First-principles data

With SCAN, we obtain for Ag₅Pt (P4/mmm) a density of states within about 0.2 eV of the Fermi level of 0.313 states/eV per atom.